Calculated properties

[PET-OMAD-S (machine-learned potential)] MoAg in Cmmm, +1.5% uniaxial strain along [100]: average volume per atom = 15.7 Å³/atom